Simulation summary

| Crystal | Symmetry | Method | Calculated electronic band gap [eV] |
|---|---|---|---|
| Tl8TiO6 | R-3 | r2SCAN+rVV10 | 1.02 |
| Ca2Mo3O8 | P63mc | HSE06 | 2.78 |
| Sn2Si15 | P2221 | r2SCAN+rVV10 | 0.64 |
| Cd2Zn2(SH)S3Br | P21/m | HSE06 | 2.87 |